First-principles data

Ga₅AlSb₃P₃ [Cm, No. 8] by DFT-PBE → ΔE_mix vs. Cm Ga₅AlSb₆ and Cm Ga₅AlP₆ 50.84 meV/atom